1. a-SiO$_2$ slab with 4.1 surface OH per nm², reaction O-H* + Mo(NtBu)2(NMe2)2 → O-Mo(NtBu)2(NMe2)* + HNMe2 (Mo(NtBu)2(NMe2)2 = bis(tert-butylimido)bis(dimethylamido)molybdenum) at a full inhibitor layer of butylphosphonic acid (bound by BuPO3H2 + OH* → PC4H10O3* + H2O; 3.4 per nm²), less one molecule per cell,, surface cell area 1.45 nm²: rev-vdW-DF2//r2SCAN+rVV10 (remark: not checked against measurements; a lower path may exist; one patch of a glass that a learned potential made; the slab has a lower form) E$_{TS}$ relative to the separated reactants 0.14 eV, activation barrier relative to the adsorbed state 1.10 eV
2. bare ruthenium(0001), reaction HfCl4 → HfCl3* + Cl* at a full inhibitor layer of butylphosphonic acid (bound by BuPO3H2 → PC4H10O3* + ½ H2; 5.7 per nm²), less one molecule per cell,, surface cell area 1.57 nm²: rev-vdW-DF2//r2SCAN+rVV10 (remark: not checked against measurements; the inhibitors move aside, over an unknown barrier; the reference layer relaxed to a lower form; the top may be a constrained point on the way into the layer) E$_{TS}$ relative to the separated reactants 1.72 eV, ΔE‡ shift of the TS level by the inhibitor (inhibited − uninhibited, best site on each) 4.04 eV